Simulation summary

Compound, System, Method, Remark, Energy relative to the polar form [meV per 10-atom cell]
1L AgBiP₂Se₆ (CuInP₂S₆ prototype), "without the polar distortion, lattice held at that of the polar form", r2SCAN+rVV10, not checked against measurements, 1.1